## La2NiPt (P2_1/m)
DFT (r2SCAN) results
density of states at the Fermi level with spin-orbit coupling: 0.75 per eV per atom
E_coh (SOC): 5.11 eV per atom

## Ba2Mg3GaSn4 (P-4m2)
DFT (r2SCAN) results
density of states at the Fermi level with spin-orbit coupling: 0.23 per eV per atom

## YPt5Si2 (Immm)
DFT (r2SCAN) results
density of states at the Fermi level with spin-orbit coupling: 0.42 per eV per atom
E_coh (SOC): 5.82 eV per atom

## Y6Ni2Ir (Immm)
DFT (r2SCAN) results
density of states at the Fermi level with spin-orbit coupling: 0.70 per eV per atom
E_coh (SOC): 4.84 eV per atom

## La2CuSn3 (Fmmm)
DFT (r2SCAN) results
density of states at the Fermi level with spin-orbit coupling: 0.36 per eV per atom

## HfCu2Zn (Fm-3m)
DFT (r2SCAN) results
density of states at the Fermi level with spin-orbit coupling: 0.32 per eV per atom
E_coh (SOC): 4.03 eV per atom

## PtBi3 (Im-3)
r2SCAN+rVV10 results
density of states at the Fermi level with spin-orbit coupling: 0.59 per eV per atom

## Ni7RhPt2 (P-1)
DFT (r2SCAN) results
density of states at the Fermi level with spin-orbit coupling: 0.96 per eV per atom
E_coh (SOC): 4.80 eV per atom